Computed values

According to PET-MAD-S 1.6 (machine-learned potential), AlHfC2 [P4/mmm, tetragonal] (uniaxial strain ε = +2.4% along [001]) (remark: without LO-TO splitting) has a highest Γ-point phonon frequency of 648 cm^-1.